Simulation summary

MnZnSe2 in C2/m by PBEsol+U → magnetic moment per atom 0.00 Bohr magnetons per atom
Pb5STe4 in I4/mmm, at p = 4.5 GPa by DFT-PBEsol (remark: doubtful: the gap is so narrow that the bands may be crossed or inverted) → theoretical smallest valence-to-conduction band gap at the same k-point 0.048 eV
Ge3Sn3N8 in R-3m, +2% biaxial strain in the (11-20) plane by HSE06@PBE → theoretical smallest valence-to-conduction band gap at the same k-point 1.335 eV
Ga2AsBi in P3m1, uniaxial strain ε = -1% along [1-100] by SevenNet-0 (machine-learned potential) → E_strain 0.313 meV/atom, σ_uniaxial (tensile > 0) -0.357 GPa
SnSi5C6 in P3m1, +2.25% isotropic strain within the (0001) plane by HSE03 → theoretical energy gap 1.55 eV
GaBP2 in P-4m2, -3% biaxial strain in the (001) plane by DFT-PBE → E_strain 21.18 meV/atom, mean in-plane normal stress in the tension-positive convention -7.174 GPa
Ti2SiSn in P-6m2 by DFT (LDA) → near-Fermi-level density of states (DOS, window half-width ≈ 0.2 eV) 0.823 states/eV per atom, mean carrier speed at the Fermi energy 3.901 10⁵ m/s
SrIn4 in I4/mmm by r2SCAN+D3(BJ) (remark: doubtful: it includes the strain energy of another functional's geometry) → ΔEf -0.42 eV/atom
WVS3Te in P3m1 by r2SCAN+rVV10 → near-Fermi-level density of states (DOS, window half-width ≈ 0.2 eV) 0.267 states/eV per atom, degree of spin polarisation around EF -63.42 %, largest atomic spin magnetic moment 0.932 Bohr magnetons
PbRuO3 in Pm-3m by DFT (r2SCAN) → ΔEf -1.10 eV/atom
B3 BeSe, uniaxial strain ε = -1% along [110] by PET-OMAD-S (machine-learned potential) → E_strain 0.763 meV/atom, σ_uniaxial (tensile > 0) -1.406 GPa
Ag3Zn3Ga2 in Amm2 by MACE-MPA-0 (machine-learned potential) → bulk modulus B 68 GPa